First-principles data

CoTeSeCl in C2/m by r2SCAN+rVV10 -> quasi-static Q_LSPR (−ε1/ε2) at 1064 nm 0.00